crystal, symmetry, functional, calculated band gap [eV]
Sc3TiO6, P-1, hybrid DFT (HSE06), 2.3
monoclinic K₃ZnFe₂F₉, "C2, monoclinic", hybrid DFT (HSE06), 3.7
monoclinic Hf₂ZrNi₂Rh₂As₄, "Pm, monoclinic", DFT (r2SCAN), 0.0
TlAgMgF6, P42nm, hybrid DFT (HSE06), 2.2